crystal; case; functional; remark; result
reduced-density amorphous InGaZnO4 (ρ = 5.53 g cm⁻³); "O atom (bonded to 2 In and 2 Zn; to 2 In and 1 Zn without the defect; 3.69 Å from the defect) at interstitial H (charge +1; as a hydroxyl; nearest metals In at 2.6 Å, In at 2.6 Å, In at 2.7 Å, Ga at 2.8 Å and Ga at 2.8 Å)"; LAK on r2SCAN geometries; "such values missed their lab check; a learned potential made the glass; includes a lasting rearrangement of the glass"; C_Q(¹⁷O) -3.39 MHz
amorphous SiO2 surface bearing 4.1 OH groups per nm²; "HfCl4 adsorbed on a full inhibitor layer of CF3COOH (bound by CF3COOH + OH* → C2O2F3* + H2O; 3.4 per nm²), 1.45 nm² cell"; HSE06-D3(BJ)//r2SCAN+rVV10; "not checked against measurements; one patch of a glass that a learned potential made; the slab has a lower form"; E_ads of the molecule (negative = bound) -0.65 eV
hydroxylated (-111) surface of monoclinic HfO2 with 2.3 terminal and 2.3 bridging OH groups per nm²; "surface Hf atom (bonded to 6 O, and to N of the adsorbate; 1.8 Å below the adsorbate-free surface's top heavy atom) beside intact adsorbed NH3, coverage 0.76 per nm²"; r2SCAN ΔSCF on r2SCAN+rVV10 geometries; "its lab check passed, but had no case like this; less sure for a transition metal in a compound"; "ΔBE(Hf 4f7/2) vs. the substrate peak 0.13 eV; initial-state Hf 4f7/2 chemical shift referenced to the substrate signal 0.04 eV; final-state relaxation term in BE(Hf 4f7/2) − BE(substrate Hf 4f7/2) 0.09 eV"